DFT results

## w-aluminum nitride, Ir_Al, charge -2, spin 1, about C3v symmetry, nucleus: N with 4 Al at 1.87 to 1.92 Å, 3.44 Å from the atom with the most spin, mean of 6 alike
r2SCAN on HSE06 geometries results
remark: in a test radical the isotropic part was over 25% off the all-electron value
a_iso(¹⁴N): 1.12 MHz
¹⁴N anisotropic hyperfine constant b (A∥ = a + 2b): 0.31 MHz